DFT results

Q: What does r2SCAN+U give for Ni4Nb2O9 in Pbcn?
A: The effective density of states at the valence band edge at 300 K is 3.3e+20 cm⁻³, the separation of the two highest valence bands in the VBM spin channel is 0.00 eV and the energy distance to the opposite-spin VBM is 0.31 eV.

Q: What does DFT-r2SCAN give for PbY2NpO8 in Cmmm?
A: The absolute value of the spin moment μ_S at the Np site (SOC included) is 0.94 μB.

Q: What does r2SCAN+rVV10 give for MnFeS2 in P-4m2?
A: The electron effective mass is 1.10 m₀.

Q: What does DFT-r2SCAN give for Ni6GaAs in P4/mmm?
A: The ⟨q_Bader⟩(Ni) is -0.05 e, the ⟨q_Bader⟩(Ga) is 0.46 e and the ⟨q_Bader⟩(As) is -0.13 e.

Q: What does DFT-r2SCAN give for Ba2Ir2Sn2B in C2/m?
A: The PDOS(E_F) of barium 5d orbitals per eV per atom of Ba is 0.34, the PDOS(E_F) of iridium 5d orbitals per eV per atom of Ir is 0.35, the PDOS(E_F) of tin 5s orbitals per eV per atom of Sn is 0.020, the PDOS(E_F) of tin 5p orbitals per eV per atom of Sn is 0.38 and the PDOS(E_F) of boron 2p orbitals per eV per atom of B is 0.13.

Task: estimate the DFT-r2SCAN result for Ti4GaSn in C2/m.
Answer: bulk modulus K 125 GPa

Q: What does DFT-r2SCAN give for Ca3Cu2O4Cl2 in I4/mmm?
A: The bulk-to-shear modulus ratio is 1.49, the compressional wave velocity is 5.75 km s⁻¹, the transverse speed of sound is 3.42 km s⁻¹, the average acoustic velocity is 3.78 km s⁻¹, the Debye temperature T_D is 463 K and the κ_min is 1.2 W/(m·K).

Task: estimate the DFT-r2SCAN result for Zr2Ni3Sn2 in R3m.
Answer: bulk resistivity times mean free path along the axis where the product is largest 29.7 ×10⁻¹⁶ Ω m²

Task: estimate the DFT-r2SCAN result for Li2HfSe3 in C2/m.
Answer: electron effective mass along b 0.40 m₀, effective mass of electrons at an angle of 6° to [101] 0.46 m₀ and effective mass of electrons at an angle of 5° to [10−1] 1.5 m₀

Q: What does DFT-r2SCAN give for Ba3Mg4Pd4 in Immm?
A: The ratio of absorption cross-section to particle volume for a small sphere suspended in water at wavelengths of 400 to 700 nm is 24 μm²/μm³ and the ratio of absorption cross-section to particle volume for a small sphere suspended in water at wavelengths of 700 to 1350 nm is 6.4 μm²/μm³.

Task: estimate the DFT-r2SCAN result for Au9ZnIn2 in P-1.
Answer: N(E_F) including spin-orbit coupling 0.26 per eV per atom

Q: What does DFT-r2SCAN give for CuAu2PS4 in P1?
A: The rate of change of the band gap with pressure is -141 meV/GPa, the calculated V(dE_g/dV) is 4.13 eV, the calculated a_V (lowest direct gap) is 2.67 eV and the hydrostatic bulk modulus is 29.2 GPa.

Q: What does r2SCAN+rVV10 give for Ag2CdSiTe4 in I-42m?
A: The rate of change of the band gap with pressure is 54.1 meV/GPa, the calculated V(dE_g/dV) is -2.59 eV, the calculated a_V (lowest direct gap) is -2.59 eV and the hydrostatic bulk modulus is 47.9 GPa.

Q: What does DFT-r2SCAN give for La2Pd4InSn3 in P-4m2?
A: The intraband plasma frequency is 4.34 eV, the RMS Fermi velocity is 5.16 ×10⁵ m/s, the figure of merit ρ_0λ is 14.9 ×10⁻¹⁶ Ω m², the ω_p,min is 3.57 eV, the ħω_p (max) is 4.68 eV and the ρλ along the most favorable axis is 12.7 ×10⁻¹⁶ Ω m².

Q: What does DFT-HSE06 give for K4IrO4 in C2/m?
A: The calculated bandgap energy is 2.4 eV.

Task: estimate the DFT-r2SCAN result for Y3Ni2Pd in P4/mmm (remark: metallic, and in good metals electrons carry most of the heat).
Answer: bulk-to-shear modulus ratio 2.49, compressional wave velocity 4.55 km s⁻¹, transverse speed of sound 2.33 km s⁻¹, average acoustic velocity 2.61 km s⁻¹, Debye temperature T_D 286 K and κ_min 0.70 W/(m·K)

Q: What does r2SCAN+SOC give for Rb2Ag2HfTe4 in C222?
A: The E_g (r2SCAN+SOC) is 1.69 eV.

Task: estimate the r2SCAN+rVV10 result for Gd7CoI12 in P1.
Answer: rate of change of the band gap with pressure 0.5 meV/GPa, calculated V(dE_g/dV) -0.01 eV, calculated a_V (lowest direct gap) 1.45 eV, slope of ln(magnetic moment) vs. ln(volume) 0.03 and hydrostatic bulk modulus 23.8 GPa

Q: What does r2SCAN+rVV10 shifted to the HSE06 gap give for GdBiO2I2 in P4mm?
A: The n_o(589 nm) is 2.62 and the refractive index along the c axis at 589 nm is 2.42.

Q: What does DFT-r2SCAN give for LaRh2Sn in R-3m?
A: The intraband plasma frequency is 4.12 eV, the RMS Fermi velocity is 5.54 ×10⁵ m/s, the figure of merit ρ_0λ is 17.2 ×10⁻¹⁶ Ω m², the ω_p,min is 3.33 eV, the ħω_p (max) is 4.46 eV and the ρλ along the most favorable axis is 14.8 ×10⁻¹⁶ Ω m².

Task: estimate the DFT-r2SCAN result for NaPd3Si2 in Imm2.
Answer: Re ε_r at 633 nm wavelength -4.4 and imaginary part of the dielectric constant at a wavelength of 633 nm 17

Q: What does r2SCAN+rVV10 give for C12H24MnN6O8 in P-1?
A: The main component V_zz of the EFG tensor at Mn is -2.91 ×10²¹ V/m², the η_Q(Mn) is 0.40, the Mn quadrupolar coupling constant C_Q (absolute value) is 23.2 MHz and the highest Mn NQR frequency is 6.77 MHz.

Task: estimate the DFT-r2SCAN result for SrAu3Ga3 in Pmmn.
Answer: bulk modulus K 81 GPa

Q: What does DFT-r2SCAN give for NiIr3 in C2/m?
A: The average spin moment m_s per Ni site including the moments it induces is 1.02 μB.

Q: What does r2SCAN+rVV10 give for C14H30N8O4Pt in P-1?
A: The cohesive energy with SOC is 4.38 eV atom⁻¹.

Task: estimate the DFT-HSE06 result for Mn2HfSe4 in P4_122.
Answer: calculated minimum vertical gap between the valence and conduction bands 1.26 eV and calculated energy gap including spin-orbit interaction 1.11 eV

Q: What does r2SCAN+U give for CuHgMn2O6 in C2/m?
A: The ⟨q_Bader⟩(Cu) is 1.21 e, the ⟨q_Bader⟩(Hg) is 1.01 e, the ⟨q_Bader⟩(Mn) is 2.00 e and the ⟨q_Bader⟩(O) is -1.03 e.

Task: estimate the r2SCAN+rVV10 shifted to the HSE06 gap result for NdI2Br in C2/m (remark: 4f levels left out).
Answer: direct optical absorption onset E_onset at 1 μm⁻¹ 3.90 eV, calculated onset energy in excess of the band gap E_g 0.37 eV, direct optical absorption onset E_onset at 10 μm⁻¹ 4.13 eV, α_dir(589 nm) 0.00 per μm and ideal solar cell efficiency for a 0.5 μm thick absorber with direct absorption only 0.2 %

Q: What does DFT-r2SCAN give for V3SiC2 in P63/mmc?
A: The bulk resistivity times mean free path along the axis where the product is largest is 19.1 ×10⁻¹⁶ Ω m².

Task: estimate the r2SCAN+rVV10 shifted to the HSE06 gap result for K2HgBr2Cl2 in Pbam.
Answer: index of refraction along a at a wavelength of 589 nm 1.86, refractive index along the b axis at 589 nm 1.87 and refractive index along the c axis at 589 nm 1.89

Q: What does DFT-r2SCAN give for Rh3PtIn4 in I4/mmm (remark: elastically unstable)?
A: The density ρ is 11.9 g cm⁻³.

Q: What does DFT-r2SCAN give for La2Mn2Fe15 in R-3m?
A: The volume per atom is 15 A^3/atom.